polar orthorhombic (Pca21) ZrO2 with Al on 3.12% of the cation sites and H on 1.56% of the anion sites, stress-free, one quasi-random Zr31AlO63H cell, uniform polarization reversal with oxygen crossing the cation planes, through Pbcm
functional: DFT-LDA
remark: not checked against measurements
switching barrier: 125.3 meV per formula unit
energy of the reversed state relative to the start, with the dopants left in place: 17.4 meV per formula unit
spontaneous polarization (half the charge switched along c): 68.6 μC/cm²

HfO2:Ti (Pca2₁, Ti on 12.5% of cation sites), +2% biaxially strained (111) film, disorder represented by a single Hf28Ti4O64 SQS, concerted polarization flip, polar and spacer layers exchanging roles
functional: GGA-PBEsol
remark: not checked against measurements
switching barrier: 29.8 meV per formula unit
energy of the reversed state relative to the start, with the dopants left in place: -2.1 meV per formula unit
spontaneous polarization (half the charge switched along c): 42.5 μC/cm²

calcium-doped wurtzite ZnO (25% of cation sites), (0001) film under +3% biaxial strain, one quasirandom Zn36Ca12O48 supercell, lowest of the unconstrained polarization-reversal paths found, 48 f.u. reversed
functional: DFT-LDA
remark: not checked against measurements
switching barrier: 30.6 meV per formula unit

polar orthorhombic (Pca21) Hf0.5Zr0.5O2 with Sc on 12.5% of the cation sites and compensating vacancies on 3.12% of the O sites, (111) film at +2% biaxial strain, one quasi-random Hf14Zr14Sc4O62 cell, uniform polarization reversal with oxygen crossing the cation planes, through Pbcm
functional: r2SCAN+rVV10
remark: not checked against measurements; the polar phase is strongly distorted
switching barrier: 148.3 meV per formula unit
energy of the reversed state relative to the start, with the dopants left in place: -2.8 meV per formula unit
spontaneous polarization (half the charge switched along c): 80.5 μC/cm²
spontaneous polarization (normal to the film): 45.6 μC/cm²

La/F co-substituted polar orthorhombic ZrO2, La at 6.25% of the cation sublattice and F at 3.12% of the anion sublattice, zero stress, one Zr30La2O62F2 SQS supercell, coherent switching, oxygen moving across the cation planes, Pbcm pathway
functional: r2SCAN+rVV10
remark: not checked against measurements
switching barrier: 133.4 meV per formula unit
energy of the reversed state relative to the start, with the dopants left in place: 5.5 meV per formula unit
spontaneous polarization (half the charge switched along c): 66.4 μC/cm²

polar orthorhombic Hf0.5Zr0.5O2 (Pca2₁) with N on 3.12% of anion sites, charge-compensated by vacancies on 1.56% of O sites, (111) film, +2% biaxial strain, Hf16Zr16O61N2 SQS cell, homogeneous polarization switching via the tetragonal phase
functional: GGA-PBEsol
remark: not checked against measurements
switching barrier: 36.5 meV per formula unit
energy of the reversed state relative to the start, with the dopants left in place: -4.3 meV per formula unit
spontaneous polarization (half the charge switched along c): 45.2 μC/cm²

wurtzite ZnO with Ce on 2.08% of the cation sites and compensating vacancies on 2.08% of the cation sites, stress-free, one quasi-random Zn46CeO48 cell, lowest unconstrained path found for polarization reversal in 48 formula units
functional: DFT-LDA
remark: not checked against measurements
switching barrier: 60.4 meV per formula unit

Sr-doped polar orthorhombic Hf0.5Zr0.5O2 (Pca2₁) with Sr on 3.12% of cation sites and charge-compensating vacancies on 1.56% of O sites, -2% biaxially strained (001) film, disorder represented by a single Zr16Hf15SrO63 SQS, concerted polarization flip, polar and spacer layers exchanging roles
functional: HSE06 on r2SCAN+rVV10 geometries
remark: not checked against measurements
switching barrier: 60.3 meV per formula unit